Formula  Space group  Method  Result
Ba₅Zn₃Cd₃  P-6m2  r2SCAN  mass per unit volume 5.438 g cm⁻³; avg. NN distance rNN 3.175 Å; lattice parameter a 6.174 Å; lattice constant c 11.29 Å; average distance from Zn to its 3 nearest neighbors 2.635 Å; average distance from Cd to its 3 nearest neighbors 3.044 Å
Sc₄Hf₃Zr₃Co₄  P-1  r2SCAN  mass per unit volume 7.520 g cm⁻³; avg. NN distance rNN 2.578 Å; lattice parameter a 5.773 Å; lattice parameter b 6.607 Å; lattice constant c 7.881 Å; average distance from Zr to its 3 nearest neighbors 2.614 Å
Ca₂TaNb₃Ru₆  I4mm  r2SCAN  mass per unit volume 9.210 g cm⁻³; avg. NN distance rNN 2.723 Å; lattice parameter a 4.502 Å; lattice constant c 20.40 Å; average distance from Nb to its 8 nearest neighbors 2.704 Å; average distance from Ta to its 8 nearest neighbors 2.703 Å
Mn₂Hf₂ZrS₈  C2  HSE06  mass per unit volume 4.785 g cm⁻³; avg. NN distance rNN 2.496 Å; lattice parameter a 12.12 Å; lattice parameter b 7.315 Å; lattice constant c 6.415 Å; conventional-cell β 96.45 °
Ba₂MnCrP₄O₁₄  P1  HSE06  mass per unit volume 4.094 g cm⁻³; avg. NN distance rNN 1.675 Å; lattice parameter a 5.406 Å; lattice parameter b 7.413 Å; lattice constant c 7.605 Å; average distance from Cr to its 4 nearest neighbors 2.061 Å
WSiGe  P3₂12  r2SCAN  mass per unit volume 11.10 g cm⁻³; avg. NN distance rNN 2.607 Å; lattice parameter a 4.691 Å; lattice constant c 6.704 Å; average distance from Si to its 10 nearest neighbors 2.668 Å; average distance from Ge to its 10 nearest neighbors 2.671 Å
Sc₅PAs₄  Immm  r2SCAN  mass per unit volume 4.556 g cm⁻³; avg. NN distance rNN 2.712 Å; lattice parameter a 3.851 Å; lattice parameter b 5.452 Å; lattice constant c 19.29 Å; average distance from As to its 6 nearest neighbors 2.733 Å
MoWPt₆Cu₄  I4/mmm  r2SCAN  mass per unit volume 16.75 g cm⁻³; avg. NN distance rNN 2.660 Å; lattice parameter a 3.930 Å; lattice constant c 21.88 Å; average distance from Mo to its 12 nearest neighbors 2.752 Å; average distance from W to its 12 nearest neighbors 2.752 Å
MoWCl₆Br₂  Imm2  r²SCAN+rVV10  mass per unit volume 4.465 g cm⁻³; avg. NN distance rNN 2.374 Å; lattice parameter a 7.989 Å; lattice parameter b 9.176 Å; lattice constant c 6.618 Å; average distance from W to its 7 nearest neighbors 2.457 Å
Hf₃TiS₄  Fmm2  r2SCAN  mass per unit volume 8.920 g cm⁻³; avg. NN distance rNN 2.562 Å; average distance from Ti to its 6 nearest neighbors 2.561 Å; average distance from Hf to its 6 nearest neighbors 2.578 Å
Mg₆AgAl  Fmmm  PBEsol  mass per unit volume 2.856 g cm⁻³; avg. NN distance rNN 2.963 Å; average distance from Al to its 12 nearest neighbors 2.975 Å
CaNbVO₆  Cm  r2SCAN  mass per unit volume 3.975 g cm⁻³; avg. NN distance rNN 1.854 Å; lattice parameter a 9.643 Å; lattice parameter b 3.710 Å; lattice constant c 7.182 Å; conventional-cell β 114.5 °
In₂PN  Pmc2₁  r2SCAN  mass per unit volume 5.649 g cm⁻³; avg. NN distance rNN 2.276 Å; average distance from N to its 4 nearest neighbors 2.208 Å; average distance from P to its 4 nearest neighbors 2.527 Å
MgZn₃S₂Se₂  Pm  PBEsol  mass per unit volume 4.254 g cm⁻³; avg. NN distance rNN 2.375 Å; lattice parameter a 6.415 Å; lattice parameter b 3.919 Å; lattice constant c 6.872 Å; conventional-cell β 90.20 °
Co₃GaIn₃  R-3m  r2SCAN  mass per unit volume 8.836 g cm⁻³; avg. NN distance rNN 2.605 Å; lattice parameter a 8.476 Å; lattice constant c 5.355 Å; average distance from In to its 6 nearest neighbors 2.629 Å
Ti₆CuAl₂  P-62m  r2SCAN  mass per unit volume 4.571 g cm⁻³; avg. NN distance rNN 2.646 Å; lattice parameter a 7.408 Å; lattice constant c 3.093 Å; average distance from Al to its 9 nearest neighbors 2.753 Å